DFT results

TiRhPdAg in Pmmm; HSE06; density of states within about 0.2 eV of the Fermi level: 0.179 states/eV per atom; mean Fermi velocity: 4.375 10⁵ m/s; shear modulus (Hill average): 87.66 GPa; Young's modulus (Hill average): 227.6 GPa; Poisson's ratio (Hill average): 0.298; longitudinal speed of sound in a polycrystal: 5.479 km/s
Ta$_{2}$MoSi in Ama2, no. 40; r2SCAN+SOC (remark: doubtful: the average over energy may be far from the value at the Fermi level itself, and can even change the other way); density of states within about 0.2 eV of the Fermi level: 0.470 states/eV per atom
IrAg$_{3}$ in Cmmm, no. 65; r2SCAN+SOC; density of states within about 0.2 eV of the Fermi level: 0.613 states/eV per atom; mean Fermi velocity: 3.908 10⁵ m/s
Hf$_{2}$Zn$_{2}$Sn in Cmmm, no. 65; HSE03; density of states within about 0.2 eV of the Fermi level: 0.436 states/eV per atom
ScCu$_{4}$Au in F-43m, no. 216, lattice fixed to that of ScNi$_{4}$Au; WC; density of states within about 0.2 eV of the Fermi level: 0.563 states/eV per atom
Sn$_{3}$SSe$_{3}$Te$_{2}$ in P3m1, no. 156; rVV10; density of states within about 0.2 eV of the Fermi level: 0.369 states/eV per atom; shear modulus (Hill average): 10.90 GPa; Young's modulus (Hill average): 28.99 GPa; elastic constant C11: 60.69 GPa; elastic constant C12: 26.05 GPa; elastic constant C13: 20.40 GPa
Hf$_{3}$TaC$_{4}$ in Pmmm, no. 47; r2SCAN-L; density of states within about 0.2 eV of the Fermi level: 0.195 states/eV per atom
SrZnSn in P6$_{3}$/mmc, no. 194; optB88-vdW; density of states within about 0.2 eV of the Fermi level: 0.206 states/eV per atom
TaZnAl2 in P4/mmm; rev-vdW-DF2; density of states within about 0.2 eV of the Fermi level: 0.445 states/eV per atom; mean Fermi velocity: 6.148 10⁵ m/s
PdAg$_{3}$ in Pm-3m, no. 221; HISS (remark: doubtful); density of states within about 0.2 eV of the Fermi level: 0.196 states/eV per atom
sodium ozonide (NaO$_{3}$) in P2$_{1}$, no. 4; optB88-vdW; density of states within about 0.2 eV of the Fermi level: 1.164 states/eV per atom
Ge$_{3}$Sn in P-4m2, no. 115; PBEsol; density of states within about 0.2 eV of the Fermi level: 0.060 states/eV per atom
Hf3RuZn2 in P4/mmm; PBEsol; density of states within about 0.2 eV of the Fermi level: 0.367 states/eV per atom; shear modulus (Hill average): 64.99 GPa; Young's modulus (Hill average): 170.3 GPa; elastic constant C11: 226.6 GPa; elastic constant C12: 116.5 GPa; elastic constant C13: 121.4 GPa
SrMgZn in P4/nmm, no. 129; PBEsol; density of states within about 0.2 eV of the Fermi level: 0.683 states/eV per atom; shear modulus (Hill average): 16.00 GPa; Young's modulus (Hill average): 40.91 GPa; elastic constant C11: 46.55 GPa; elastic constant C12: 22.76 GPa; elastic constant C13: 24.45 GPa
TaV$_{2}$Si$_{6}$ in C222, no. 21, lattice fixed to that of TaNb$_{2}$Si$_{6}$; LDA; density of states within about 0.2 eV of the Fermi level: 0.516 states/eV per atom
vanadium disulfide (VS$_{2}$) in R-3m, no. 166, under biaxial strain of +1.6% in the (0001) plane; LDA (VWN); density of states within about 0.2 eV of the Fermi level: 0.801 states/eV per atom; mean Fermi velocity: 2.743 10⁵ m/s; largest spin moment on one atom: 0.000 μB
Zr$_{2}$CO in R-3m, no. 166; r2SCAN+rVV10; density of states within about 0.2 eV of the Fermi level: 0.280 states/eV per atom; mean Fermi velocity: 6.740 10⁵ m/s; Drude plasma energy (mean over directions): 5.920 eV; Drude plasma energy (in the basal plane): 6.783 eV; Drude plasma energy (along c): 3.619 eV; resistivity times mean free path, ρλ (mean over directions): 12.12 10⁻¹⁶ Ω m²
Ni5GeGa in P4/mmm; HSE06; density of states within about 0.2 eV of the Fermi level: 0.509 states/eV per atom
Ti$_{4}$TaV$_{3}$Mn$_{2}$ in Amm2, no. 38, [100] axis strained by +3%, remaining dimensions unchanged; HSE03+SOC; density of states within about 0.2 eV of the Fermi level: 0.891 states/eV per atom
Ti3Mo2Zn in P4/mmm; r2SCAN; density of states within about 0.2 eV of the Fermi level: 1.124 states/eV per atom; Drude plasma energy (mean over directions): 5.216 eV; Drude plasma energy (in the basal plane): 5.676 eV; Drude plasma energy (along c): 4.148 eV; resistivity times mean free path, ρλ (mean over directions): 7.661 10⁻¹⁶ Ω m²; resistivity times mean free path, ρλ (in the basal plane): 6.349 10⁻¹⁶ Ω m²
PtI$_{2}$Br$_{2}$ in P2/m, no. 10; r2SCAN+D3(BJ); density of states within about 0.2 eV of the Fermi level: 0.475 states/eV per atom; shear modulus (Hill average): 12.92 GPa; Young's modulus (Hill average): 33.17 GPa; Poisson's ratio (Hill average): 0.284
ScHfAl$_{4}$ in F-43m, no. 216; PBEsol; density of states within about 0.2 eV of the Fermi level: 0.345 states/eV per atom; shear modulus (Hill average): 90.58 GPa; Young's modulus (Hill average): 212.6 GPa; elastic constant C11: 240.8 GPa; elastic constant C12: 42.49 GPa; elastic constant C44: 85.27 GPa
Mg$_{4}$IrPtAl$_{2}$ in P-6m2, no. 187; vdW-DF-cx; density of states within about 0.2 eV of the Fermi level: 0.433 states/eV per atom
zirconium monogermanide (ZrGe) in Cmcm, no. 63; r2SCAN; density of states within about 0.2 eV of the Fermi level: 0.334 states/eV per atom; mean Fermi velocity: 4.314 10⁵ m/s; shear modulus (Hill average): 70.40 GPa; Young's modulus (Hill average): 179.0 GPa; Poisson's ratio (Hill average): 0.271; longitudinal speed of sound in a polycrystal: 5.562 km/s